DFT results

| formula | space group | case | theory | remark | result |
|---|---|---|---|---|---|
| c-In₂O₃ | - | Y on the In site (Y_In), In site surrounded by 6 O atoms averaging 2.19 Å away, m_tot(q = +1) = 1 μB, m_tot(q = 0) = 0 μB | HSE06 + one-dimensional multiphonon theory | the host also self-traps holes; from an extrapolated curve; such values missed their lab check badly, and real capture can be far faster | σp(T = 300 K) for direct multiphonon capture of a hole at a defect of charge 0 1.5e-17 cm²; σp(T = 150 K) for direct multiphonon capture of a hole at a defect of charge 0 1.1e-18 cm²; σp(T = 450 K) for direct multiphonon capture of a hole at a defect of charge 0 5e-17 cm²; Cp (300 K, direct multiphonon capture, defect charge q = 0 before capture) 8.1e-11 cm³/s; thermal activation energy of σp near 300 K, hole capture by the defect in charge state 0 0.09 eV |
| h-BN | #194 | Al on the B site (Al_B), total spin moment of 1 μB in the -1 charge state and 0 μB in the -2 charge state | DD-r2SCAN + one-dimensional multiphonon theory with HSE06 coupling | one charge is never the lowest (negative U); the repulsion is overstated; such values missed their lab check badly, and real capture can be far faster | direct MPE electron capture cross section at 300 K (initial charge -1) 5.5e-19 cm² |
| monoclinic HfO2 | P21/c | C on O's site next to Sn on Hf's site, on the O site with 3 Hf neighbours at a mean 2.08 Å, net spin 0 μB at charge +2 and 1 μB at charge +1, in a metastable form at charge +2 | HSE06 + one-dimensional multiphonon theory | a lower electronic state was found; one charge is never the lowest (negative U); the host also self-traps holes; depends on where the coupling is taken; such values missed their lab check badly, and real capture can be far faster | σp(T = 300 K) for direct multiphonon capture of a hole at a defect of charge +1 8.5e-24 cm²; σp(T = 450 K) for direct multiphonon capture of a hole at a defect of charge +1 6.9e-23 cm²; Cp (300 K, direct multiphonon capture, defect charge q = +1 before capture) 5.6e-17 cm³/s; thermal activation energy of σp near 300 K, hole capture by the defect in charge state +1 0.13 eV |
| InGaZnO₄ | #10 | W on the In site adjacent to a Zn monovacancy (W_In–V_Zn), cations ordered, In site, first shell of 6 O with mean distance 2.19 Å, m_tot = 0 μB at q = +1 and 1 μB at q = 0 | DD-r2SCAN + one-dimensional multiphonon theory with HSE06 coupling | other routes probably dominate; such values missed their lab check badly, and real capture can be far faster | direct MPE electron capture cross section at 300 K (initial charge +1) 1.3e-14 cm² |
| GaN | - | Sn on the Ga site adjacent to the H interstitial (Sn_Ga–Hᵢ), spin state with total moment 0 μB for defect charge +2 and 1 μB for defect charge +1, metastable form of the defect at charge +2 | DD-r2SCAN + one-dimensional multiphonon theory with HSE06 coupling | one charge is never the lowest (negative U); the pair isn't bound at some charges; one vibration describes it poorly; from an extrapolated curve; other routes probably dominate; such values missed their lab check badly, and real capture can be far faster | direct MPE electron capture cross section at 300 K (initial charge +2) 1.2e-13 cm² |
| zinc-blende ZnS | F-43m | Ag on Zn's site, net spin 1 μB at charge 0 and 0 μB at charge -1 | r2SCAN + one-dimensional multiphonon theory with HSE06 coupling | from an extrapolated curve; other routes probably dominate; such values missed their lab check badly, and real capture can be far faster | σp(T = 300 K) for direct multiphonon capture of a hole at a defect of charge -1 1.2e-14 cm² |
| Si | - | substitutional Bi atom adjacent to a substitutional Te atom (Bi_Si–Te_Si), total spin moment of 0 μB in the +1 charge state and 1 μB in the 0 charge state | DD-r2SCAN + one-dimensional multiphonon theory with HSE06 coupling | it has rearranged away from the named sites; from an extrapolated curve; near or past the s-wave limit, so it only shows fast capture; such values missed their lab check badly, and real capture can be far faster | direct MPE electron capture cross section at 300 K (initial charge +1) 4.5e-14 cm² |
| 3C-SiC | F-43m | Au on Si's site, net spin 3 μB at charge 0 and 2 μB at charge -1 | DD-r2SCAN + one-dimensional multiphonon theory with HSE06 coupling | the spin is unsure; from an extrapolated curve; such values missed their lab check badly, and real capture can be far faster | direct MPE electron capture cross section at 300 K (initial charge 0) 6e-17 cm² |
| zinc-blende SiGe | F-43m | vacancy of Ge next to interstitial H, an ordered alloy, net spin 0 μB at charge -1 and 1 μB at charge -2 | HISS + one-dimensional multiphonon theory with HSE06 coupling | the same atoms are lower as another defect; the spin is unsure; a lower electronic state was found; such values missed their lab check badly, and real capture can be far faster | direct MPE electron capture cross section at 300 K (initial charge -1) 5.5e-16 cm² |
| cubic Y₂O₃ | - | Ge on the Y site (Ge_Y), Y site surrounded by 6 O atoms averaging 2.28 Å away, m_tot(q = +1) = 0 μB, m_tot(q = 0) = 1 μB | DD-r2SCAN + one-dimensional multiphonon theory with HSE06 coupling | one charge is never the lowest (negative U); the carrier changes its orbital on the way; one vibration describes it poorly; from an extrapolated curve; near or past the s-wave limit, so it only shows fast capture; such values missed their lab check badly, and real capture can be far faster | direct MPE electron capture cross section at 300 K (initial charge +1) 4.7e-13 cm² |
| beta-Si₃N₄ | #176 | N monovacancy adjacent to the H interstitial (V_N–Hᵢ), N site, CN = 3 (Si), d_avg = 1.74 Å, M = 1 μB (q = -1), 0 μB (q = -2), metastable at q = -1 | HSE06 + one-dimensional multiphonon theory | one charge is never the lowest (negative U); from an extrapolated curve; other routes probably dominate; such values missed their lab check badly, and real capture can be far faster | σp(T = 300 K) for direct multiphonon capture of a hole at a defect of charge -2 8.2e-23 cm²; σp(T = 150 K) for direct multiphonon capture of a hole at a defect of charge -2 5.4e-23 cm²; σp(T = 450 K) for direct multiphonon capture of a hole at a defect of charge -2 2.8e-22 cm²; Cp (300 K, direct multiphonon capture, defect charge q = -2 before capture) 9.5e-16 cm³/s; thermal activation energy of σp near 300 K, hole capture by the defect in charge state -2 0.05 eV |
| antiferrodistortive SrTiO₃ | - | Tc on the Ti site (Tc_Ti), total spin moment of 1 μB in the +2 charge state and 2 μB in the +1 charge state | HISS + one-dimensional multiphonon theory with HSE06 coupling | depends on the cell's size; may include a distortion of the host itself; from an extrapolated curve; depends on where the coupling is taken; such values missed their lab check badly, and real capture can be far faster | σp(T = 300 K) for direct multiphonon capture of a hole at a defect of charge +1 1.2e-17 cm² |
| ZnO | - | In on the Zn site adjacent to an O monovacancy (In_Zn–V_O), spin state with total moment 0 μB for defect charge +3 and 1 μB for defect charge +2, metastable form of the defect at charge +2 | DD-r2SCAN + one-dimensional multiphonon theory with HSE06 coupling | one charge is never the lowest (negative U); the pair isn't bound at some charges; one vibration describes it poorly; from an extrapolated curve; such values missed their lab check badly, and real capture can be far faster | direct MPE electron capture cross section at 300 K (initial charge +3) 4.8e-14 cm² |
| beta-Ga2O3 | C2/m | Al on Ga's site next to a vacancy of O, on the O site with 3 Ga neighbours at a mean 1.91 Å and the Ga site with 6 O neighbours at a mean 2.00 Å, net spin 0 μB at charge +2 and 1 μB at charge +1, in a metastable form at charge +2 | HISS + one-dimensional multiphonon theory with HSE06 coupling | one charge is never the lowest (negative U); the pair isn't bound at some charges; one vibration describes it poorly; from an extrapolated curve; other routes probably dominate; near or past the s-wave limit, so it only shows fast capture; such values missed their lab check badly, and real capture can be far faster | direct MPE electron capture cross section at 300 K (initial charge +2) 7.4e-13 cm² |
| HfZrO₄ | #7 | C on the O site (C_O), at an O site coordinated by 2 Hf and 2 Zr (mean distance 2.19 Å), magnetic moment 1 μB in charge state -1 and 0 μB in charge state -2 | HISS + one-dimensional multiphonon theory with HSE06 coupling | one charge is never the lowest (negative U); such values missed their lab check badly, and real capture can be far faster | direct MPE electron capture cross section at 300 K (initial charge -1) 5.1e-24 cm² |
| GaP | - | Ta on the Ga site (Ta_Ga), total spin moment of 0 μB in the +2 charge state and 1 μB in the +1 charge state | DD-r2SCAN + one-dimensional multiphonon theory with HSE06 coupling | other routes probably dominate; such values missed their lab check badly, and real capture can be far faster | σp(T = 300 K) for direct multiphonon capture of a hole at a defect of charge +1 4.9e-20 cm² |
| AlN | - | P on the Al site (P_Al), total spin moment of 1 μB in the -1 charge state and 0 μB in the -2 charge state | r2SCAN + one-dimensional multiphonon theory with HSE06 coupling | one charge is never the lowest (negative U); such values missed their lab check badly, and real capture can be far faster | direct MPE electron capture cross section at 300 K (initial charge -1) 1.4e-17 cm² |
| CuAu-I ordered InGaAs2 | P-4m2 | Cr on Ga's site, net spin 3 μB at charge 0 and 4 μB at charge -1 | HISS + one-dimensional multiphonon theory with HSE06 coupling | from an extrapolated curve; other routes probably dominate; such values missed their lab check badly, and real capture can be far faster | σp(T = 300 K) for direct multiphonon capture of a hole at a defect of charge -1 6e-14 cm² |
| rutile GeO₂ | - | Ru on the Ge site (Ru_Ge), total spin moment of 3 μB in the +1 charge state and 2 μB in the 0 charge state | HISS + one-dimensional multiphonon theory with HSE06 coupling | other routes probably dominate; such values missed their lab check badly, and real capture can be far faster | σp(T = 300 K) for direct multiphonon capture of a hole at a defect of charge 0 6.2e-23 cm² |
| anatase (TiO₂) | - | Co on the Ti site (Co_Ti), total spin moment of 4 μB in the -1 charge state and 3 μB in the -2 charge state | r2SCAN + one-dimensional multiphonon theory with HSE06 coupling | a real capture probably passes through an excited state; from an extrapolated curve; such values missed their lab check badly, and real capture can be far faster | direct MPE electron capture cross section at 300 K (initial charge -1) 4.9e-16 cm² |
| rutile SnO₂ | #136 | Ni on the Sn site (Ni_Sn), total spin moment of 3 μB in the -1 charge state and 2 μB in the -2 charge state | r2SCAN + one-dimensional multiphonon theory with HSE06 coupling | the spin is unsure; other routes probably dominate; such values missed their lab check badly, and real capture can be far faster | direct MPE electron capture cross section at 300 K (initial charge -1) 2.1e-21 cm² |